DFT results

- NbOI2 monolayer (NbOI2 structure type), ε_biaxial = +1%, homogeneous +P to −P switching, clamped cell: r2SCAN+rVV10 (remark: not checked against measurements) polarization switching barrier 34.08 meV per 8-atom cell